Q: What does r2SCAN+U give for Cu$_{2}$VO$_{3}$(AsO$_{4}$) (No. 9)?
A: The ρ is 4.22 g/cc and the energy above the convex hull of competing phases is 3 meV/atom.

Task: estimate the phonons alone in r2SCAN, at 300 K result for BaPd$_{5}$Ge$_{3}$ (No. 63).
Answer: mean free path of conduction electrons at 300 K with the r2SCAN meta-GGA 5.2 nm